Within DFT (r2SCAN), HfZr8Co2 (P-1) is found to have an electronic DOS at the Fermi energy of 0.93 per eV per atom.